DFT results

Calculations on Co substituting for Al at the (211) twin boundary in θ-CuAl2 (solute coverage 2.71 atoms/nm²) with r2SCAN + Landauer transport (remark: this method missed its lab check on pure metals' clean boundaries; may include another fault beside the boundary; what a magnetic solute adds depends strongly on the functional; the functionals differ on the solute's moment; may not be converged) yield a RA_↑ of 2.52 fΩ m² and a spin-down resistance-area product of 2.78 fΩ m².

Calculations on the bcc Mo(110) / about 10 Å of melt-quenched MoO2 / bcc Mo(110) junction (the lowest in energy of 3 small samples, listed from the bottom up, close-packed rows parallel) with LDA + Landauer transport (remark: the same calculation in r2SCAN missed its lab check on sharp joins of pure metals; a learned potential made the glass; the film has reacted with the leads; its magnetic state is unsure) yield a RA_↑ of 12.5 fΩ m² and a spin-down resistance-area product of 12.5 fΩ m².

With PBEsol + Landauer transport, we obtain for Co at the (11-22)[1-100] symmetric tilt grain boundary in hcp Ru (substituting for Ru, 4.23 solute atoms per nm²) (remark: the same calculation in r2SCAN missed its lab check on pure metals' clean boundaries; the functionals differ widely on the added resistance; what a magnetic solute adds depends strongly on the functional; the functionals differ on the solute's moment; may not be converged; its magnetic state is unsure) a RA_↑ of 0.884 fΩ m² and a spin-down resistance-area product of 0.884 fΩ m².

With LDA + Landauer transport, we obtain for cobalt on the Ru sublattice at the Σ3 (111)[1$\bar{1}$0] symmetric tilt grain boundary in RuAl with the CsCl structure (solute coverage 6.49 atoms/nm²) (remark: the same calculation in r2SCAN missed its lab check on pure metals' clean boundaries; the functionals differ widely on the added resistance; what a magnetic solute adds depends strongly on the functional; the functionals differ on the solute's moment; may not be converged; its magnetic state is unsure) a RA_↑ of 1.90 fΩ m² and a spin-down resistance-area product of 1.90 fΩ m².

Calculations on the MnP-type NiSi(010) / 4 atomic planes of hcp Ti(0001) / MnP-type NiSi(010) junction (stack listed bottom to top, 1:4:1 surface unit cells, maximum strain 3.4%, twist between close-packed rows of successive crystals 13° then 13°) with r2SCAN + Landauer transport (remark: this method missed its lab check on sharp joins of pure metals; an idealized interface; a layer is distorted or partly rebuilt) yield a RA_↑ of 11.1 fΩ m² and a spin-down resistance-area product of 11.2 fΩ m².

With r2SCAN + Landauer transport, we obtain for manganese at a Σ5 coincidence-site-lattice symmetric tilt boundary in fcc Ir, (210) plane and [001] tilt axis (substitutional at Ir site, 6.05 solute atoms/nm²) (remark: this method missed its lab check on pure metals' clean boundaries; what a magnetic solute adds depends strongly on the functional; may not be converged) a RA_↑ of 1.52 fΩ m² and a spin-down resistance-area product of 1.69 fΩ m².

Calculations on the B20 CoSi(001) / about 10 Å of melt-quenched TiN / B20 CoSi(001) junction (minimum-energy sample out of 3 small ones, bottom layer first, close-packed directions ∥) with PBEsol + Landauer transport (remark: the same calculation in r2SCAN missed its lab check on sharp joins of pure metals; a learned potential made the glass; the film is partly ordered; sensitive to the cell, as the crystal has few channels; its magnetic state is unsure) yield a RA_↑ of 115 fΩ m² and a spin-down resistance-area product of 115 fΩ m².

With LDA + Landauer transport, we obtain for the Σ7 (21-30)[0001] symmetric tilt grain boundary in hcp Ti (remark: the same calculation in r2SCAN missed its lab check; a lower structure may exist; may depend on the cell's size; its magnetic state is unsure) a RA_↑ of 4.44 fΩ m² and a spin-down resistance-area product of 4.44 fΩ m².

Calculations on Co at the Σ11 (113)[1$\bar{1}$0] symmetric tilt grain boundary in fcc Rh (substitutional at Rh site, 1.19 solute atoms/nm²) with r2SCAN + Landauer transport (remark: this method missed its lab check on pure metals' clean boundaries; what a magnetic solute adds depends strongly on the functional; may not be converged) yield a RA_↑ of 0.462 fΩ m² and a spin-down resistance-area product of 0.436 fΩ m².

Calculations on Mn_Si substitution at the Σ11 (113)[1$\bar{1}$0] STGB in CaF2-type CoSi$_2$ (solute coverage 1.07 atoms/nm²) with LDA + Landauer transport (remark: the same calculation in r2SCAN missed its lab check on pure metals' clean boundaries; what a magnetic solute adds depends strongly on the functional; may not be converged) yield a RA_↑ of 2.79 fΩ m² and a spin-down resistance-area product of 3.52 fΩ m².

Calculations on Co at the Σ13 (510)[001] symmetric tilt grain boundary in fcc Cu (substituting for Cu, 3.07 solute atoms per nm²) with LDA + Landauer transport (remark: the same calculation in r2SCAN missed its lab check on pure metals' clean boundaries; the functionals differ widely on the added resistance; what a magnetic solute adds depends strongly on the functional; may not be converged) yield a RA_↑ of 0.262 fΩ m² and a spin-down resistance-area product of 1.07 fΩ m².

With PBEsol + Landauer transport, we obtain for Mn at the Σ19 (116)[1-10] symmetric tilt grain boundary in bcc Mo (substituting for Mo, 1.63 solute atoms per nm²) (remark: the same calculation in r2SCAN missed its lab check on pure metals' clean boundaries; what a magnetic solute adds depends strongly on the functional; the functionals differ on the solute's moment; may not be converged; its magnetic state is unsure) a RA_↑ of 1.52 fΩ m² and a spin-down resistance-area product of 1.52 fΩ m².

Calculations on the fcc Cu(001) / Ru-terminated CsCl-type RuAl(001) junction (listed from the bottom up, matched at 13:10 surface cells, strained by up to 1.7%, each crystal's close-packed rows turned from the last one's by 15°) with PBEsol + Landauer transport (remark: the same calculation in r2SCAN missed its lab check on sharp joins of pure metals; an idealized interface; its magnetic state is unsure; a layer is distorted or partly rebuilt; a lower structure may exist) yield a RA_↑ of 2.14 fΩ m² and a spin-down resistance-area product of 2.14 fΩ m².

With r2SCAN + Landauer transport, we obtain for a melt-quenched TiN interlayer about 10 Å thick between bcc Mo(110) electrodes (minimum-energy sample out of 3 small ones, bottom layer first, close-packed directions ∥) (remark: this method missed its lab check on sharp joins of pure metals; a learned potential made the glass; the film has reacted with the leads) a RA_↑ of 8.16 fΩ m² and a spin-down resistance-area product of 8.23 fΩ m².

With LDA + Landauer transport, we obtain for the junction of (110)-oriented bcc V with (111)-oriented fcc Rh (bottom-up layer order, up to 2.5% applied strain, close-packed rows parallel) (remark: the same calculation in r2SCAN missed its lab check; an idealized interface; its magnetic state is unsure) a RA_↑ of 1.29 fΩ m² and a spin-down resistance-area product of 1.29 fΩ m².

Calculations on Ni-site Co in the Σ5 (310)/[001] symmetric tilt GB of NiAl with the CsCl structure (solute coverage 1.29 atoms/nm²) with PBEsol + Landauer transport (remark: the same calculation in r2SCAN missed its lab check on pure metals' clean boundaries; the solute hardly binds there; the solute's site lies off the boundary plane; what a magnetic solute adds depends strongly on the functional; the functionals differ on the solute's moment; may not be converged; its magnetic state is unsure) yield a RA_↑ of 1.22 fΩ m² and a spin-down resistance-area product of 1.22 fΩ m².

Calculations on 8 F atoms per nm² between two Os$_2$Al$_3$-type Ru$_2$Al$_3$(110) crystals (layers listed bottom to top, close-packed directions aligned) with LDA + Landauer transport (remark: the same calculation in r2SCAN missed its lab check on sharp joins of pure metals; an idealized interface; its magnetic state is unsure; a lower structure may exist) yield a RA_↑ of 8.30 fΩ m² and a spin-down resistance-area product of 7.89 fΩ m².

With PBEsol + Landauer transport, we obtain for the (110) twin boundary in B20 CoSi (remark: the same calculation in r2SCAN missed its lab check on pure metals' clean boundaries; a lower structure may exist; sensitive to the cell, as the crystal has few channels; may not be converged) a RA_↑ of 21.8 fΩ m² and a spin-down resistance-area product of 60.3 fΩ m².

With PBEsol + Landauer transport, we obtain for Co replacing Si at the (011) twin boundary of C54-type TiSi$_2$ (0.88 solutes/nm², a < b < c setting) (remark: the same calculation in r2SCAN missed its lab check on pure metals' clean boundaries; what a magnetic solute adds depends strongly on the functional; the functionals differ on the solute's moment; may not be converged) a RA_↑ of 2.25 fΩ m² and a spin-down resistance-area product of 2.26 fΩ m².

Calculations on the hcp Ru(0001) / 12 atomic planes of O-terminated rutile RuO2(100) / hcp Ru(0001) junction (ordered bottom → top, 12:5:12 lateral supercell, strained ≤3%, close-packed directions in parallel) with r2SCAN + Landauer transport (remark: this method missed its lab check on sharp joins of pure metals; an idealized interface; a layer is distorted or partly rebuilt; a lower structure may exist) yield a RA_↑ of 8.16 fΩ m² and a spin-down resistance-area product of 6.72 fΩ m².